PtPd4Bi, (010) film, about 8 Å thick (on the ordered crystal's own axes), with Zn for the outermost Pd by HSE12 => calculated energy band gap 0.00 eV